DFT results

Q: What does r2SCAN+rVV10 give for In4SnGeSe8 [R3m]?
A: The shear modulus is 4.2 GPa, the elastic modulus is 12.3 GPa and the A^U is 16.